molybdenum (space group Im-3m, #229), ordered alloy formed by replacing 1 out of every 16 Mo atoms with Ta, uncharged Mo15Ta ordered cell, symmetry Pm-3m by r²SCAN (remark: good to about 1 Å³) -> volume change per Ta atom relative to the pure host 2.1 Å³
single Nb atom on free-standing monolayer 1H-MoSe2 with a V_MoSe3 vacancy complex (one Mo and three neighbouring Se, cut from the upper face) by RPBE on r2SCAN+rVV10 geometries (remark: not checked against measurements; leaving the opening costs more) -> Ea for penetration of the sheet from above, from the landing site 0.01 eV, bottom-to-top penetration barrier (Eb) from the as-landed adsorbed state 0.29 eV
t-hafnium oxide, Ba-on-Hf substitution (Ba_{Hf}) by r2SCAN with HSE06 band edges -> ZPL (e⁻ capture at q = 0) 4.47 eV, Franck–Condon relaxation energy on electron trapping by the 0 charge state 3.35 eV, mean energy of the phonons coupled to electron capture by a center of charge 0 81 meV, lower bound on the HR factor for electron capture at charge 0 41.1, classical nonradiative multiphonon (NMP) barrier for electron capture in charge state 0 0.09 eV
isolated Sn atom adsorbed at the B-type ledge of Au(111) (triangular microfacet geometry) by transition-state theory on r2SCAN+rVV10 (remark: this method missed its lab check on barriers) -> on-terrace surface-diffusion hopping rate per path at 25 °C 6.1e+10 s⁻¹
HCOO-covered Rh(100), surface cell area 1.16 nm² by RPBE//rev-vdW-DF2 -> ΔEf per adsorbate at θ = 0.9 nm⁻² (ref. H2O(g), CH4(g), H2(g)) 1.84 eV, ΔEf per adsorbate at θ = 2.6 nm⁻² (ref. H2O(g), CH4(g), H2(g)) 1.88 eV, ΔEf per adsorbate at θ = 4.3 nm⁻² (ref. H2O(g), CH4(g), H2(g)) 1.88 eV, ΔEf per adsorbate at θ = 5.2 nm⁻² (ref. H2O(g), CH4(g), H2(g)) 1.90 eV, ΔEf per adsorbate at θ = 6.9 nm⁻² (ref. H2O(g), CH4(g), H2(g)) 2.05 eV, ΔEf per adsorbate at θ = 7.7 nm⁻² (ref. H2O(g), CH4(g), H2(g)) 2.33 eV
Si dangling bond (backed by two O and one Si) with P in place of the Si near the interface of SiO2 on Si(111), 1.4 Å into the a-SiO2 from interface 1 by r²SCAN (remark: one site in one model; not checked against measurements) -> passivation reaction energy (negative if exothermic) exchanging atoms with black P and Si (Fermi level at mid-gap of Si) 0.64 eV
alpha-alumina, Zn-H pair (Zn_{Al}–H_{i}), charge +1, spin 1/2, about C1 symmetry, nucleus: O with 3 Al at 1.89 to 1.98 Å, with the most spin by PBEsol on HSE06 geometries -> ¹⁷O isotropic hyperfine coupling constant -23.9 MHz, ¹⁷O anisotropic HFCC A_aniso (A∥ = A_iso + 2A_aniso) -77.1 MHz, e²qQ/h for ¹⁷O -7.13 MHz, Voronoi spin population of the atom 0.496 electrons
h-boron nitride (space group P63/mmc, #194), Si-vacancy pair (Si_{B}–Va_{N}), at the measured lattice, charge -2, atom: Si with 2 N at 1.93 to 1.96 Å and 3 B at 1.94 to 2.29 Å, part of the defect by HSE06 ΔSCF on r2SCAN geometries (remark: such values missed their lab check; the frozen core may make Si's shifts 10 to 20% too large) -> Si 2p core-level shift with respect to Si_B in the +1 charge state -6.39 eV